Calculations on the (010) surface of CuInS2 (Pnma) (9.5 Å film) with PET-OMat-S (machine-learned potential) yield a surface energy of 0.3 J/m².
Calculations on a (1 0 1)-oriented surface of Hf₅NbRu₄ (P4/mmm, no. 123) (slab thickness = 12.6 Å) with GAM (remark: doubtful: it includes the strain energy of another functional's geometry) yield a surface energy of 3.1 J/m².
Calculations on a (101̄0)-oriented surface of Mg₃Y₃Rh₂Zn (P6̄2m, no. 189) (slab thickness = 12.8 Å) with PET-OMAD-S (machine-learned potential) yield a surface energy of 1.1 J/m².
With optB86b-vdW+U, we obtain for a (112̄0)-oriented surface of FrCrSe₂ (R3̄m, no. 166) (slab thickness = 7.7 Å) (remark: doubtful: it includes the strain energy of another functional's geometry) a surface energy of 0.5 J/m².
With PET-OMAD-S (machine-learned potential), we obtain for a (0 0 1)-oriented surface of Sc₅Sb₄S (I4/mmm, no. 139) (slab thickness = 14.2 Å) a surface energy of 0.6 J/m².
With HSE06, we obtain for a (0001)-oriented surface of VPt₃ (P6₃/mmc, no. 194) (slab thickness = 4.5 Å) (remark: doubtful: it includes the strain energy of another functional's geometry) a surface energy of 1.6 J/m².
Calculations on a (0 0 1)-oriented surface of rocksalt potassium bromide (Fm3̄m, no. 225) (slab thickness = 16.4 Å) with LDA (remark: doubtful: it includes the strain energy of another functional's geometry) yield a surface energy of 0.2 J/m².
With MACE-MPA-0 (machine-learned potential), we obtain for a (0001)-oriented surface of Fe₂Co₂Al (R3̄m, no. 166) (slab thickness = 4.1 Å) a surface energy of 2.6 J/m².